[GGA-PBEsol] AsIn2P (110) (No. 123), 8.3 Å film: specific surface energy = 0.5 J/m2
[GGA-PBEsol] Ir2LaScTi (100) (No. 119), 4.3 Å film: specific surface energy = 1.4 J/m2